Calculated properties

Mg₂CrIr₅B₂ in P4/mbm by r²SCAN => formation energy -0.47 eV/atom
K₂BaSnTe₄ in I4̄2m by r2SCAN+rVV10 shifted to the HSE06 gap => refractive index at long wavelengths 2.55, electronic permittivity 6.52, refractive index at 589 nm 2.99, birefringence at long wavelengths 0.045, birefringence at 589 nm 0.025, onset of direct absorption at 1 per μm 2.28 eV